Compound  Symmetry  Functional  Result
Sr7Pa4WF44  P1  DFT-HSE06  calculated bandgap 2.92 eV
Nb₇Ga  Im3̄m, No. 229  DFT-r2SCAN  ΔE_f -0.10 eV/atom